DFT results

formula & space group & system & functional & remark & result \\
\hline
TaS$_{2}$ & R$\bar{3}$m, #166 & under 4 GPa pressure & r2SCAN+D3(BJ) & - & D(E) averaged from about 0.2 eV below to about 0.2 eV above E$_{F}$ 0.467 states/eV per atom; mean Fermi speed 5.660 10⁵ m/s \\
La$_{2}$Ni$_{4}$AlSi$_{3}$ & P$\bar{4}$m2, #115 & - & DFT (PBEsol) & - & D(E) averaged from about 0.2 eV below to about 0.2 eV above E$_{F}$ 0.737 states/eV per atom \\
UCoGa & P$\bar{6}$2m, #189 & +2.4% biaxial strain parallel to (0001) & TM & - & D(E) averaged from about 0.2 eV below to about 0.2 eV above E$_{F}$ 1.019 states/eV per atom; spin polarization P close to the Fermi level 32.43 %; largest single-site spin moment (m$_{max}$) 1.588 Bohr magnetons \\
MnCo$_{6}$ & C2/m, #12 & - & hybrid DFT (HSE06) & - & D(E) averaged from about 0.2 eV below to about 0.2 eV above E$_{F}$ 0.323 states/eV per atom; spin polarization P close to the Fermi level -33.71 %; largest single-site spin moment (m$_{max}$) 3.613 Bohr magnetons \\
Mg4CuGa & I422 & at 6 GPa & DFT (r2SCAN) & - & D(E) averaged from about 0.2 eV below to about 0.2 eV above E$_{F}$ 0.330 states/eV per atom \\
Ti$_{2}$TaCu$_{6}$ & P6/mmm, #191 & - & optB88-vdW & - & D(E) averaged from about 0.2 eV below to about 0.2 eV above E$_{F}$ 0.534 states/eV per atom \\
PtNi$_{2}$Cu$_{3}$ & Amm2, #38 & applied [001]–[100] shear of +3.38% & DFT (PBEsol) & - & D(E) averaged from about 0.2 eV below to about 0.2 eV above E$_{F}$ 0.710 states/eV per atom; strain energy 1.779 meV per atom; shearing stress (τ) 1.395 GPa \\
SrY3Mg4 & P4/mmm & on the lattice of SrCa3Mg4 & PBEsol+SOC & - & D(E) averaged from about 0.2 eV below to about 0.2 eV above E$_{F}$ 1.241 states/eV per atom \\
TiNbAl6 & C2/m & - & revTPSS & - & D(E) averaged from about 0.2 eV below to about 0.2 eV above E$_{F}$ 0.333 states/eV per atom \\
Pb$_{2}$IrO$_{4}$ & I4/mmm, #139 & - & M06-SX & - & D(E) averaged from about 0.2 eV below to about 0.2 eV above E$_{F}$ 0.193 states/eV per atom \\
TiPt$_{2}$Se$_{3}$Te$_{3}$ & P31m, #157 & +2.4% (0001) biaxial strain, out-of-plane dimension fixed & rev-vdW-DF2 & - & D(E) averaged from about 0.2 eV below to about 0.2 eV above E$_{F}$ 0.218 states/eV per atom; strain energy 11.75 meV per atom; avg. in-plane stress (+ = tension) 3.194 GPa \\
AgCu2Al4 & R-3m & at 8 GPa & DFT (PBEsol) & - & D(E) averaged from about 0.2 eV below to about 0.2 eV above E$_{F}$ 0.274 states/eV per atom \\
Nb$_{6}$Cr & C2/m, #12 & - & TM & - & D(E) averaged from about 0.2 eV below to about 0.2 eV above E$_{F}$ 1.266 states/eV per atom \\
RuZn & P4/mmm, #123 & constrained to the FeZn lattice & DFT (r2SCAN) & - & D(E) averaged from about 0.2 eV below to about 0.2 eV above E$_{F}$ 1.152 states/eV per atom; mean Fermi speed 4.442 10⁵ m/s \\
Rh$_{2}$CuGe & Fm$\bar{3}$m, #225 & - & hybrid DFT (HSE06) & - & D(E) averaged from about 0.2 eV below to about 0.2 eV above E$_{F}$ 0.278 states/eV per atom; mean Fermi speed 7.387 10⁵ m/s; modulus of rigidity (Hill average) 83.60 GPa; VRH Young's modulus 223.3 GPa; elastic modulus C$_{11}$ 315.2 GPa; elastic modulus C$_{12}$ 182.2 GPa \\
Li$_{3}$MgTl$_{4}$ & P$\bar{4}$m2, #115 & - & DFT (LDA) & - & D(E) averaged from about 0.2 eV below to about 0.2 eV above E$_{F}$ 0.433 states/eV per atom \\
Co$_{2}$ZrSi$_{2}$ & I4/mmm, #139 & -1% axial strain in the [100] direction & mBEEF & - & D(E) averaged from about 0.2 eV below to about 0.2 eV above E$_{F}$ 0.393 states/eV per atom; strain energy 1.250 meV per atom; uniaxial stress σ (positive in tension) -2.963 GPa \\
YCo2Si2 & I4/mmm & at 20 GPa & DFT (r2SCAN) & - & D(E) averaged from about 0.2 eV below to about 0.2 eV above E$_{F}$ 0.418 states/eV per atom \\
LaNd$_{2}$SnO & P4/mmm, #123 & +1% biaxial strain parallel to (001) & DFT (PBEsol) & doubtful: the cells may be in different spin or electronic states, so their differences needn't come from the stated change & D(E) averaged from about 0.2 eV below to about 0.2 eV above E$_{F}$ 3.401 states/eV per atom; spin polarization P close to the Fermi level 87.78 %; largest single-site spin moment (m$_{max}$) 3.287 Bohr magnetons; strain energy 2.208 meV per atom \\
ScZrNi$_{4}$Al$_{2}$ & P$\bar{6}$m2, #187 & - & WC & - & D(E) averaged from about 0.2 eV below to about 0.2 eV above E$_{F}$ 0.755 states/eV per atom \\
ordered Mg$_{0.5}$Zn$_{1.5}$La & P4/mmm, #123 & applied [110]–[001] shear of +4.5% & rev-vdW-DF2 & - & D(E) averaged from about 0.2 eV below to about 0.2 eV above E$_{F}$ 0.779 states/eV per atom \\
RuCoCuAl & P4mm, #99 & applied [001]–[110] shear of +1.5% & vdW-DF & - & D(E) averaged from about 0.2 eV below to about 0.2 eV above E$_{F}$ 1.228 states/eV per atom; mean Fermi speed 2.556 10⁵ m/s; spin polarization P close to the Fermi level -35.26 %; largest single-site spin moment (m$_{max}$) 0.914 Bohr magnetons \\
AuAg$_{2}$Sn$_{4}$ & C2/m, #12 & -1.5% biaxial strain parallel to (001) & DFT (PBEsol) & - & D(E) averaged from about 0.2 eV below to about 0.2 eV above E$_{F}$ 0.382 states/eV per atom; strain energy 3.317 meV per atom; avg. in-plane stress (+ = tension) -1.440 GPa \\
ReTi$_{2}$S$_{2}$Se$_{4}$ & P3m1, #156 & - & r2SCAN+rVV10 & - & D(E) averaged from about 0.2 eV below to about 0.2 eV above E$_{F}$ 0.404 states/eV per atom \\
TaTi$_{4}$W$_{5}$ & P4/mmm, #123 & - & DFT (r2SCAN) & - & D(E) averaged from about 0.2 eV below to about 0.2 eV above E$_{F}$ 1.429 states/eV per atom; elastic modulus C$_{11}$ 260.8 GPa; elastic modulus C$_{12}$ 174.9 GPa; elastic modulus C$_{13}$ 186.5 GPa; elastic modulus C$_{33}$ 262.4 GPa; elastic modulus C$_{44}$ 46.52 GPa \\
Ti$_{2}$IrGa$_{3}$ & R$\bar{3}$m, #166 & - & hybrid DFT (HSE06) & - & D(E) averaged from about 0.2 eV below to about 0.2 eV above E$_{F}$ 0.408 states/eV per atom \\
Hf$_{5}$Bi$_{4}$ & I4/m, #87 & +1.6% biaxial strain parallel to (001) & DFT (PBEsol) & - & D(E) averaged from about 0.2 eV below to about 0.2 eV above E$_{F}$ 0.945 states/eV per atom; avg. in-plane stress (+ = tension) 1.633 GPa \\
Al$_{4}$NbC$_{5}$ & I4/m, #87 & constrained to the Hf$_{4}$NbC$_{5}$ lattice & r2SCAN+SOC & - & D(E) averaged from about 0.2 eV below to about 0.2 eV above E$_{F}$ 0.536 states/eV per atom \\
W$_{2}$CoCuAl$_{4}$ & R$\bar{3}$m, #166 & constrained to the Ti$_{2}$CoCuAl$_{4}$ lattice & DFT (r2SCAN) & - & D(E) averaged from about 0.2 eV below to about 0.2 eV above E$_{F}$ 0.653 states/eV per atom \\
Ba$_{2}$CaTcO$_{6}$ & I4/m, #87 & - & SCAN+rVV10 & - & D(E) averaged from about 0.2 eV below to about 0.2 eV above E$_{F}$ 0.541 states/eV per atom \\
V2NbCu3 & P4/mmm & - & DFT (PBEsol) & - & D(E) averaged from about 0.2 eV below to about 0.2 eV above E$_{F}$ 1.022 states/eV per atom; modulus of rigidity (Hill average) 65.20 GPa; VRH Young's modulus 175.0 GPa; elastic modulus C$_{11}$ 271.0 GPa; elastic modulus C$_{12}$ 122.4 GPa; elastic modulus C$_{13}$ 156.5 GPa \\
Y$_{2}$IrCu$_{3}$ & R$\bar{3}$m, #166 & - & r2SCAN+rVV10 & - & D(E) averaged from about 0.2 eV below to about 0.2 eV above E$_{F}$ 0.571 states/eV per atom \\